Computed values

Q: What does r²SCAN+rVV10 give for Au3BiSe4 (I-42m)?
A: The atomic volume is 27 A^3/atom.

Q: What does DFT (r2SCAN) give for tetragonal Ca4 Se5 Zn1 (I-4m2)?
A: The atomic volume is 32 A^3/atom.

Q: What does hybrid DFT (HSE06) give for monoclinic Ag1 Au1 O4 Sr2 (C2/m)?
A: The lattice parameter a is 7.048 Å, the lattice parameter b is 9.853 Å, the c-axis length is 3.609 Å, the ρ<sub>calc</sub> is 7.211 g/cm^3, the mean nearest-neighbour (NN) spacing is 2.146 Å and the lattice angle β of the conventional cell is 90.75 degrees.

Q: What does hybrid DFT (HSE06) give for cubic Ba2 Mn1 O6 Sn1 (Fm-3m) (remark: not the ground state)?
A: The formation energy from the elements is -2.2 eV/atom.

Q: What does hybrid DFT (HSE06) give for Cd3SbBr3 (Pm)?
A: The atomic volume is 39 A^3/atom.

Q: What does CHGNet 0.3.0 (machine-learned potential) give for rhombohedral As2 Ga5 N3 (R3m) (under biaxial strain of +2% in the (10-10) plane) (remark: without LO-TO splitting)?
A: The maximum zone-center phonon frequency (no LO-TO splitting) is 506 cm⁻¹.

Task: estimate the hybrid DFT (HSE06) result for layered LiRhO2 (R-3m).
Answer: calculated electronic band gap 3.4 eV

Q: What does r²SCAN0 give for orthorhombic Cd1 Hg1 Mg1 Te3 (Imm2)?
A: The calculated electronic band gap is 2.2 eV.

Task: estimate the DFT (PBEsol) result for tetragonal C1 Ca1 N1 Pt1 (P4/nmm).
Answer: lowest zone-center optical phonon frequency (negative if imaginary) -104.9 cm⁻¹

Task: estimate the SG4 result for LaBiGa2O6 (R3).
Answer: orientationally averaged effective hole mass (harmonic average) 1.626 m₀

Task: estimate the mTASK result for Sc5Al2N7 (R-3m) (+1.5% biaxial strain in the (0001) plane).
Answer: calculated electronic band gap 1.2 eV

Q: What does Stillinger-Weber (force field) give for orthorhombic Hg3 S1 Te2 (Imm2) (remark: without LO-TO splitting)?
A: The maximum zone-center phonon frequency (no LO-TO splitting) is 329 cm⁻¹.